## the reaction Al(CH2CHCH2)(N(CH3)2)2* → Al(N(CH3)2)2* + CH2CHCH2* on Al/Ir-terminated IrAl(110)
r2SCAN+rVV10//rev-vdW-DF2 results
remark: this method puts whole depositions too far uphill
reaction energy E_rxn, non-interacting separate adsorbates: -0.79 eV

## dissociation of gaseous SO2(OH) into SO2 and OH
ωB97M-V//ωB97X-D3(BJ) results
remark: not checked against measurements
bond strength (BDE, 0 K): 1.11 eV

## Ru_Al substitution at the Σ3 (112)[1-10] STGB in CsCl-type NiAl, solute concentration per unit boundary area: 4.98 nm⁻²
r2SCAN meta-GGA results
remark: a lower, rearranged form isn't counted; the solute changed the boundary's structure
shortest Ru–Al interatomic distance: 2.45 Å
shortest Ru–Ni interatomic distance: 2.47 Å
Bader partial charge on the Ru solute: -1.65 e
change in grain boundary normal expansion with respect to the clean boundary: -0.01 Å

## 4H-SiC [P63mc], B on Si's site next to a vacancy of C, 4H polytype, charge -1, on the C site with 4 Si at 1.88 to 1.90 Å and the Si site with 4 C at 1.88 to 1.89 Å
r2SCAN meta-GGA results
remark: such values missed their lab check; the frozen core may make Si's shifts 10 to 20% too large
initial-state shift in Si 2p core-electron binding energy (ΔCEBE) from its perfect-crystal value, for a single atom 4.0 Å from the defect center: -0.46 eV
initial-state shift in Si 2p core-electron binding energy (ΔCEBE) from its perfect-crystal value, for a single atom 5.5 Å from the defect center: -0.47 eV

## t-phase (P42/nmc) HfO2 with Zr dopants on 50% of cation sites filling adjacent cation planes in turn, planes normal to c in the polar phase, σ = 0, Hf16Zr16O64 supercell
HSE06 on r2SCAN+rVV10 geometries results
remark: not checked against measurements
highest occupied electronic level measured from that of the polar Pca2_1 structure, with energies lined up at the anions: -0.20 eV
ΔEC relative to the polar Pca21 phase (aligned at the anions): 0.11 eV

## gaseous GeF4(SMe2), name: (dimethyl sulfide)tetrafluorogermanium
ωB97M-V//ωB97X-D3(BJ) results
weight of S-centered 3p orbitals in the vertical-ionization hole orbital: 71 %
weight of F-centered 2p orbitals in the vertical-ionization hole orbital: 12 %
weight of H-centered 1s orbitals in the vertical-ionization hole orbital: 10 %
RMS radius of the orbital vacated by vertical ionization: 1.7 Å

## 4H-SiC (P63mc) with Sb on 6.25% of the Si sites (3.0×10²¹ cm⁻³), periodic array of neutral dopants, site beside 4 C (quasi-cubic), at the undoped r2SCAN lattice, site symmetry 3m
r2SCAN meta-GGA results
remark: not checked against measurements; another form is close in energy, and other methods may prefer it
average Sb nearest-neighbor distance: 2.044 Å
shortest distance from Sb to an atom in its first coordination shell: 2.041 Å
longest bond length around Sb: 2.053 Å
Sb displacement from the substitutional site: 0.03 Å
average distance from the original host atom to its nearest neighbors before substitution: 1.885 Å
mean lattice strain Δa/a on cell relaxation: 1.020 %

## adlayer of CoCp on Co/Si-terminated CoSi(100), 1.17 nm² surface supercell
optB88-vdW//rev-vdW-DF2 results
remark: not checked against measurements; a forced packing, past saturation
mean reaction energy per adsorbate for forming the adlayer from Co(s), CH4(g) and H2(g), at 5.1 nm⁻²: 5.85 eV